Calculated properties

tetragonal ScRuAl [P4/nmm, #129] by DFT (r2SCAN) → shear modulus of elasticity 78 GPa, E 191 GPa
LaY11In12S36 [Pm] by HSE06+D3 → calculated band gap with SOC 3.04 eV, ρ_calc 3.82 g/cm3, formation energy ΔEcp relative to the most competing phases 128 meV/atom
monoclinic Zr₂Ti₂Co₂In₅(001) surface [P2/m, #10] by RPBE → E_ads(H) from RPBE -0.41 eV, E_ads(N) from RPBE -1.20 eV, RPBE adsorption energy difference E_ads(H) − E_ads(N) 0.78 eV
SrRh4Sb12 [Im-3] by DFT (r2SCAN) → bulk modulus 92 GPa
hexagonal SrThP₂ [P6₃/mmc, #194] by DFT (r2SCAN) → high-frequency dielectric constant ε∞ (r2SCAN) 10.76
orthorhombic La₄Rh₃Au(110) surface [Pmm2, #25] by DFT (r2SCAN) (remark: perhaps lowered by a distortion) → surface energy per unit area 0.79 J/m^2
rhombohedral CsMo₆Se₇ [R3̄, #148] by DFT (r2SCAN) → E_f -0.75 eV atom⁻¹
cryolite-type Na3YF6 [P21/c] by r²SCAN+rVV10 → ρ_calc 3.28 g/cm3, formation energy ΔEcp relative to the most competing phases 77 meV/atom, cohesive energy (E_coh) 4.86 eV atom⁻¹